Calculated properties

- Al vacancy near the interface of a Si3N4 layer on the polar faces of Al0.25Ga0.75N, Al0.25Ga0.75N (000-1) N-face against Si3N4, interface 2, 1.4 Å into Al0.25Ga0.75N, site bonded to 4 N: HSE06 (remark: one site in one model; a metastable level; includes a wider rearrangement of the stack; this method missed its lab check; includes rebonding) vertical level above valence band of Al0.25Ga0.75N (charge +2 to +1) 3.15 eV, relaxation energy after the vertical transition (charge +2 to +1) 1.93 eV, mass-weighted displacement ΔQ between the charge states (+2/+1) 15.5 amu^½ Å